## δ′-Ti2N, (100) plane strained biaxially by -1.5%, remaining dimensions unchanged
DFT (PBEsol) results
average nearest-neighbour interatomic distance: 2.020 Å
shortest N nearest-neighbour distance: 2.019 Å
longest N bond length in the first coordination shell: 2.061 Å

## TlI, ultrathin sheet, in-plane εxx = εyy = +4.5%
DFT (r2SCAN) results
average nearest-neighbour interatomic distance: 3.239 Å
distance between the outermost atomic planes: 3.324 Å
shortest Tl nearest-neighbour distance: 3.239 Å
longest Tl bond length in the first coordination shell: 3.668 Å

## ordered NaCl0.5I0.5 [Amm2, orthorhombic], constrained to the In2ClI lattice
rev-vdW-DF2 results
average nearest-neighbour interatomic distance: 2.871 Å
average distance from the Na site to its first coordination shell: 3.493 Å

## MnFeBr4, ultrathin sheet, uniaxial strain of +4% in the sheet plane, transverse to the shortest primitive vector, no Poisson relaxation
DFT (PBEsol) results
average nearest-neighbour interatomic distance: 2.616 Å
distance between the outermost atomic planes: 2.931 Å
shortest Br nearest-neighbour distance: 2.594 Å
longest Br bond length in the first coordination shell: 2.705 Å

## HfSiCSn [Pmm2, orthorhombic], constrained to the GeSiCSn lattice
DFT (PBE) results
average nearest-neighbour interatomic distance: 2.128 Å
average Hf-site bond length (2 nearest neighbors): 2.580 Å

## Mn3Pt [P63/mmc], +4.5% uniaxial strain along [1-100], other dimensions held
DFT (LDA) results
average nearest-neighbour interatomic distance: 2.395 Å
shortest Mn nearest-neighbour distance: 2.334 Å
longest Mn bond length in the first coordination shell: 2.945 Å

## MnFeNi2 [Pmmm, orthorhombic], +2.4% shear, axes [010] and [001]
DFT (PBEsol) results
remark: not the ground state
average nearest-neighbour interatomic distance: 2.442 Å
shortest Fe nearest-neighbour distance: 2.442 Å
longest Fe bond length in the first coordination shell: 2.500 Å

## Rh3Pt [Imm2, orthorhombic]
DFT (PBEsol) results
average nearest-neighbour interatomic distance: 2.700 Å
cell parameter a: 2.706 Å
b-axis lattice constant: 8.867 Å
unit-cell edge length c: 4.687 Å
average Rh-site bond length (12 nearest neighbors): 2.708 Å

## RbTe2O6 [Fd-3m, cubic], constrained to the KTe2O6 lattice
DFT (PBE) results
average nearest-neighbour interatomic distance: 2.132 Å
average Rb-site bond length (6 nearest neighbors): 3.201 Å

## La2AuCoSb4 [P-4m2, tetragonal], (001) plane strained biaxially by +1.5%, remaining dimensions unchanged
DFT (LDA) results
average nearest-neighbour interatomic distance: 2.942 Å
shortest Sb nearest-neighbour distance: 2.692 Å
longest Sb bond length in the first coordination shell: 3.379 Å

## ordered SnS0.5Te0.5, ultrathin sheet, in-plane εxx = εyy = +1%
DFT (PBE) results
average nearest-neighbour interatomic distance: 2.731 Å
distance between the outermost atomic planes: 2.901 Å
shortest Sn nearest-neighbour distance: 2.561 Å
longest Sn bond length in the first coordination shell: 3.138 Å

## CdZnSSe [P3m1], +2% biaxial strain in the (0001) plane, other dimensions held
DFT (PBE) results
average nearest-neighbour interatomic distance: 2.515 Å
shortest Zn nearest-neighbour distance: 2.494 Å
longest Zn bond length in the first coordination shell: 2.498 Å

## TaSnS4 [P2/m], on the lattice of TaPtS4
r2SCAN+D3(BJ) results
average nearest-neighbour interatomic distance: 2.451 Å
average Sn-site bond length (6 nearest neighbors): 2.537 Å

## Hf3Zr4N7 [C2/m], +3% biaxial strain in the (100) plane, other dimensions held
DFT (PBE) results
average nearest-neighbour interatomic distance: 2.307 Å
shortest N nearest-neighbour distance: 2.282 Å
longest N bond length in the first coordination shell: 2.388 Å

## SnSb2Te4, ultrathin sheet, uniaxial ΔL/L0 = +3% along the in-plane direction orthogonal to a shortest lattice vector
DFT (PBEsol) results
average nearest-neighbour interatomic distance: 3.043 Å
distance between the outermost atomic planes: 10.89 Å
shortest Te nearest-neighbour distance: 2.983 Å
longest Te bond length in the first coordination shell: 3.170 Å
in-plane lateral strain: -0.663 %

## SnP2S6, ultrathin sheet, in-plane εxx = εyy = +1%
DFT (PBE) results
average nearest-neighbour interatomic distance: 2.114 Å
distance between the outermost atomic planes: 3.378 Å
shortest Sn nearest-neighbour distance: 2.626 Å
longest Sn bond length in the first coordination shell: 2.626 Å